Compound; Space group; Case; Theory; Remark; Equilibrium activation energy of diffusion by Rh vacancies, from its most stable site (Rh-rich) [eV]; Equilibrium activation energy of diffusion by Rh vacancies, from its most stable site (Si-rich) [eV]
rhodium silicide (RhSi); #62; Pd solute, rich limits set by the pure elements or spontaneous vacancies, ignoring other compounds; r2SCAN; "this method missed its lab check; this route is in doubt"; 5.86; 4.17